Calculated properties

Task: estimate the DFT (PBE) result for ordered Hf0.75Ti0.25O2 (I-42m) (remark: doubtful: it includes the strain energy of another functional's geometry).
Answer: formation energy from the elements -3.32 eV per atom

Q: What does DFT (PBEsol) give for Al2BiLaO6 (P-3m1) (remark: doubtful: it includes the strain energy of another functional's geometry)?
A: The formation energy from the elements is -2.52 eV per atom.

Q: What does DFT (PBEsol) give for LuYAl2O6 (Pmma) (Pmma order with 67% unlike pairs)?
A: The formation energy from the elements is -3.37 eV per atom.

Task: estimate the r2SCAN meta-GGA result for HfScN2 (P4/nmm).
Answer: formation energy from the elements -2.10 eV per atom